DFT results

The (110) surface plane of WGeSi (I4mm, tetragonal) (film thickness 9.3 Å) was studied in DFT (PBE), where its electron work function equals 4.40 eV.
The (100) surface plane of NiVHfSi2 (I-4m2, tetragonal) (film thickness 7.5 Å) was studied in RPBE, where its electron work function equals 4.16 eV.
A free-standing 2D crystal of TaHfTe4 (P2/m, monoclinic) (layer count 1) was studied in r2SCAN+rVV10, where its electron work function equals 4.53 eV.
Within DFT (PBE), the (010) surface of ZrCS (C2/m) (3.6 Å film) is found to have an electron work function of 4.70 eV.
The (100) surface plane of Ni2Co2Fe (C2/m, monoclinic) (film thickness 3.5 Å) was studied in DFT (PBE), where its electron work function equals 4.18 eV.
The (010) surface of Pt2GeSi (P21/m) (3.6 Å film) was studied in DFT (PBEsol), where its electron work function equals 4.84 eV.
Within DFT (PBE), the (110) surface of MnCoPd2 (Pmmm) (6.7 Å film) is found to have an electron work function of 4.67 eV.
The (110) surface plane of L10 FeNi (P4/mmm, tetragonal) (film thickness 10.5 Å) was studied in DFT (PBEsol), where its electron work function equals 4.72 eV.
The (11-20) surface plane of WHfC (P3m1, trigonal) (film thickness 4.6 Å) was studied in DFT (PBE), where its electron work function equals 3.51 eV.
A (001) film of HfNi (about 8 Å thick, with Zr for the outermost Hf) was studied in DFT (PBEsol), where its electron work function equals 4.00 eV.
The (010) surface plane of Nb2AsP (Imm2, orthorhombic) (film thickness 6.9 Å) was studied in rev-vdW-DF2, where its electron work function equals 4.84 eV.
Within DFT (PBE), the (101) surface of RhCo2Pt3 (P4/mmm) (10.6 Å film) is found to have an electron work function of 4.90 eV.
Within vdW-DF-cx, the (0001) surface of LaAu3 (P63/mmc) (4.7 Å film) is found to have an electron work function of 3.91 eV.
A free-standing 2D crystal of WNbS4 (Cm, monoclinic) (layer count 1) was studied in PBE+D3(BJ), where its electron work function equals 5.84 eV.
The (010) surface plane of IrTiO4 (Cmmm, orthorhombic) (film thickness 13.0 Å) was studied in PW91, where its electron work function equals 6.15 eV.
Within rev-vdW-DF2, a free-standing 2D crystal of GeBi2Se4 (R3m, rhombohedral) (layer count 1) (remark: doubtful) is found to have an electron work function of 5.91 eV.
Within DFT (PBEsol), the (001) surface plane of rutile vanadium dioxide (film thickness 5.6 Å) is found to have an electron work function of 4.81 eV. As measured, VO2 (P21/c) has a work function of 4.81 eV.
The (101) surface plane of NiMg2 (I4/mcm, tetragonal) (film thickness 7.9 Å) was studied in DFT (LDA), where its electron work function equals 3.93 eV.
Within DFT (PBEsol), the (100) surface plane of Ni2Fe3 (C2/m, monoclinic) (film thickness 5.7 Å) is found to have an electron work function of 4.72 eV.
A (001) film of LaC2 (about 13 Å thick, with Si for the outermost C) was studied in PBE+D3(BJ), where its electron work function equals 5.06 eV.
Within RPBE+D3, the (001) surface plane of rocksalt tin arsenide (film thickness 11.4 Å) is found to have an electron work function of 4.37 eV.
The (110) surface plane of silicon-II (film thickness 6.8 Å) was studied in DFT (LDA), where its electron work function equals 5.06 eV. In the lab, Si (Fd-3m) shows a work function of 4.7 eV (single crystal, (110) face, clean reconstructed surface).
The (010) surface plane of WHfO4 (Pmmm, orthorhombic) (film thickness 3.4 Å) was studied in DFT (r2SCAN), where its electron work function equals 4.72 eV.
The (110) surface plane of nickel (Ni) (film thickness 3.7 Å) was studied in DFT (PBEsol), where its electron work function equals 4.57 eV. As measured, the (110) surface of Ni (Fm-3m) has a work function of 5.04 eV (fcc, single crystal, (110) face, photoemission).